{"compound": "SnNb3S6", "space_group": "P63/mcm", "method": "HSE06 with spin–orbit coupling", "undoped conductivity over relaxation time (300 K) [×10¹⁸ per Ω m s]": 120, "undoped conductivity over relaxation time (600 K) [×10¹⁸ per Ω m s]": 120, "undoped conductivity over relaxation time (900 K) [×10¹⁸ per Ω m s]": 120}
{"compound": "vanadium dioxide fluoride", "space_group": "Pnma", "system": "holes", "method": "HSE06 with spin–orbit coupling", "Seebeck coefficient at 600 K (doping 1e+18 per cm³) [μV/K]": 773, "Seebeck coefficient at 600 K (doping 1e+19 per cm³) [μV/K]": 575, "Seebeck coefficient at 600 K (doping 1e+20 per cm³) [μV/K]": 376, "Seebeck coefficient at 600 K (doping 1e+21 per cm³) [μV/K]": 180}
{"compound": "orthorhombic Y2TiO5", "space_group": "Pnma", "method": "DFT (r2SCAN)", "highest phonon frequency [cm-1]": 884, "highest longitudinal phonon frequency at gamma [cm-1]": 884, "mean phonon frequency [cm-1]": 359, "Debye temperature of the mean phonon frequency [K]": 688, "widest phonon gap [cm-1]": 49, "zero point energy [meV/atom]": 66.7}
{"compound": "Ca1 La1 Mg1 Nb1 O6", "space_group": "Cm", "method": "DFT (r2SCAN)", "remark": "signs depend on the cell's orientation", "piezoelectric strain coefficient (d11) [pC/N]": 0.7, "piezoelectric strain coefficient (d12) [pC/N]": -0.3, "piezoelectric strain coefficient (d13) [pC/N]": -1.2, "piezoelectric strain coefficient (d15) [pC/N]": -2.6, "piezoelectric strain coefficient (d24) [pC/N]": 17.8, "piezoelectric strain coefficient (d26) [pC/N]": 8.2}
{"compound": "iron monoxide", "space_group": "C2/m", "method": "r2SCAN+U", "net magnetic moment [μB/atom]": 0.00}
{"compound": "F11 Y1 Zr2", "space_group": "Ibam", "method": "DFT (r2SCAN)", "vibrational free energy (50 K) [meV/atom]": 52, "vibrational free energy (100 K) [meV/atom]": 50, "vibrational free energy (200 K) [meV/atom]": 38, "vibrational free energy (298 K) [meV/atom]": 17, "vibrational free energy (600 K) [meV/atom]": -85, "vibrational free energy (1000 K) [meV/atom]": -279}
{"compound": "Ca4 Sn1 Te5", "space_group": "I4/mmm", "method": "r2SCAN+rVV10", "mean on site force constant (Ca) [N/m]": 63, "mean on site force constant (Sn) [N/m]": 44, "mean on site force constant (Te) [N/m]": 69}
{"compound": "diaspore (AlO(OH))", "space_group": "Pnma", "system": "at 600 K", "method": "DFT (r2SCAN)", "lattice thermal conductivity within one 100 nm grain (a) [W/(m K)]": 7.9, "lattice thermal conductivity within one 100 nm grain (b) [W/(m K)]": 17, "lattice thermal conductivity within one 100 nm grain (c) [W/(m K)]": 7.1}